Simulation summary

With HSEsol, we obtain for SrCoPdO<sub>6</sub> (strontium cobalt palladium oxide) (P-31m) a largest single-site spin moment (m<sub>max</sub>) of 1.197 μ_B.

Calculations on intermetallic TiPd<sub>2</sub> (I4/mmm) (-1.5% strain applied along the [100] axis) with WC yield a density of states within about 0.2 eV of the Fermi energy of 0.674 states/eV per atom and a mean magnitude of the group velocity on the Fermi surface of 3.322 10⁵ m/s.

With vdW-DF3-opt1, we obtain for TiNbSb (titanium niobium antimonide) (Pnma) (remark: doubtful: it includes the strain energy of another functional's geometry) a formation energy from the elements of -0.35 eV atom⁻¹.

With r²SCAN, we obtain for intermetallic PtNi<sub>6</sub>Cu (P4/mmm) a mean atomic volume of 11.3 A^3/atom.

With rVV10, we obtain for SnSeTe (C2/m) a ⟨d⟩ from the Sn site to its 6 NNs of 2.982 Å.

Calculations on TiTaCo3Ir (R3m) with PET-OMat-S (machine-learned potential) (remark: without LO-TO splitting) yield a highest-frequency Γ mode without LO–TO splitting of 353 cm⁻¹.

With r²SCAN, we obtain for Ag2CdSiSSe3 (Cm) a mean atomic volume of 24.8 A^3/atom.

With r²SCAN, we obtain for Ba<sub>4</sub>PbO<sub>5</sub> (barium lead oxide) (I4) (remark: doubtful) a harmonic average of the effective mass of holes over crystal directions of 1.404 m_0.